First-principles data

| formula | symmetry | system | method | remark | result |
|---|---|---|---|---|---|
| V2AgO6 | P-1, No. 2 | - | LDA | - | maximum atom-resolved spin moment 0.406 Bohr magnetons |
| CoAu3Al6(11-20) | P3m1, No. 156 | 8.5 Å film | HSE06 | - | work function 4.63 eV |
| Pt2CuIn4 | R-3m, No. 166 | Pd incorporated on the Pt sublattice, 1 in 8 | PBEsol | - | ΔE_sub 0.22 eV |
| Cu2Ru3O8(100) | C2/m, No. 12 | 9.4 Å film | r²SCAN | - | DOS near EF (about ±0.2 eV) 0.347 states/eV per atom; electron spin polarization in an energy window around EF -69.04 %; maximum atom-resolved spin moment 1.191 Bohr magnetons |
| Na2TiF6 | P-31m | neutral Na interstitial, 27-atom cell | r²SCAN | - | total magnetic moment per cell 1 Bohr magnetons; maximum atom-resolved spin moment 0.268 Bohr magnetons |
| CaTi2Ir2(100) | I4/mmm, No. 139 | 6.3 Å film | MACE-MPA-0 (machine-learned potential) | - | surface energy per unit area 1.46 J/m^2 |
| InGaSeTe | - | Bi incorporated on the Se sublattice in a sheet, 1 in 9 | r²SCAN | - | lattice constant a 4.044 Å; thickness between the outermost atoms 5.836 Å; mean dopant-site bond length (CN = 3) 2.736 Å; relative change in area per atom -1.004 % |
| L12 ScRh3(311) | - | 5.8 Å film | PBEsol | - | calculated electronic band gap 0.00 eV |
| BeHg3S4 | I-42m, No. 121 | - | HSE06 | - | calculated maximum gap around the Fermi energy 1.452 eV; calculated energy gap between occupied and unoccupied states 1.452 eV |
| SrIn5 | P6/mmm, No. 191 | - | r2SCAN+rVV10 | - | DOS near EF (about ±0.2 eV) 0.465 states/eV per atom |
| Zn3PBrI2 | Pm, No. 6 | neutral I vacancy (3-fold site), 28-atom cell | LDA | doubtful | calculated maximum gap around the Fermi energy 0.711 eV |
| ε-TiO | - | Lu incorporated on the Ti sublattice (3-fold site), 1 in 18 | r2SCAN+SOC | - | ΔE_sub 0.27 eV |
| TaTe4I | P-1, No. 2 | ultrathin sheet, 1 layer | TASK | - | electron affinity χ 4.32 eV |
| Co8Au | I4/mmm, No. 139 | - | EAM (force field) | - | single-crystal elastic constant C44 86.19 GPa; Poisson's ratio (Voigt–Reuss–Hill average) 0.358; aggregate compressional wave velocity VP 4.856 km/s; polycrystalline transverse sound velocity 2.283 km/s; elastic-constant Debye temperature TD 335.9 K |
| Pb4Sn3S4Se3 | Cm, No. 8 | Cl incorporated on the S sublattice (site 3 of 4), 1 in 12 | r²SCAN | doubtful: it includes the strain energy of another functional's geometry | ΔE_sub -0.09 eV |
| LaBiO4(001) | C2/c, No. 15 | 10.3 Å film | r2SCAN+D3(BJ)-ATM | - | surface energy per unit area 1.17 J/m^2 |
| chalcopyrite CdSnP2 | I-42d, No. 122 | Ti incorporated on the Sn sublattice, 1 in 8 | r²SCAN | - | ΔE_sub -0.98 eV |
| Zr5Pb3O | P63/mcm, No. 193 | neutral Pb on the Zr site (17-fold site), 36-atom cell | WC | - | DOS near EF (about ±0.4 eV) 0.535 states/eV per atom |
| CoAg2Cu2 | I4/mmm | - | r²SCAN | - | ΔHf 0.14 eV per atom |
| Pt3NiO8 | R-3m, No. 166 | ultrathin sheet, 2 layers | LDA | - | ionization potential 7.43 eV |
| KNi2Sb2P2(100) | Immm, No. 71 | 15.7 Å film | r²SCAN | - | work function 3.86 eV |
| β-MoB | Cmcm | Au substituting for Mo, 25% Au | MS0 | - | DOS near EF (about ±0.4 eV) 0.337 states/eV per atom |
| Sr6SeTe5 | C2/m, No. 12 | - | r²SCAN | - | ΔHf -2.09 eV per atom |
| Cs3CoH6(110) | Fm-3m, No. 225 | 12.4 Å film | HSE06 | - | ionization potential 3.91 eV |
| Cr4Al | - | slab cut parallel to the (110) plane, about 9 Å thick ({310} on the underlying cubic axes), with Mo for the outermost Cr | HSE06 | - | work function 3.56 eV |
| CaNi4Sn2 | I4/mcm | Fe substituting for Ni, 1 in 16 | r²SCAN | doubtful | total magnetic moment per cell 3.753 Bohr magnetons |
| ScHf3Al8 | Cm | Tl substituting for Al (site 2 of 4), 1 in 24 | HSE06 | - | DOS near EF (about ±0.4 eV) 0.283 states/eV per atom |
| NbMo3Se6Te2 | P3m1, No. 156 | neutral Se vacancy (site 3 of 6), 36-atom cell, from the pure elements | PET-OMat-S (machine-learned potential) | doubtful: it includes the strain energy of another functional's geometry | defect formation energy 3.06 eV |
| TiVO4 | P21/m | - | LDA+U | - | me* 1.38 m_e |
| SnHgSe2 | R3m, No. 160 | ultrathin sheet, 2 layers | r2SCAN+D3(BJ) | doubtful | ionization potential 4.26 eV |
| Tl5InS4 | C2/m, No. 12 | ultrathin sheet, 2 layers | HLE17 | - | electron affinity χ 4.16 eV |
| PuPt(001) | Cmcm, No. 63 | 12.7 Å film | PBEsol | - | calculated electronic band gap 0.00 eV |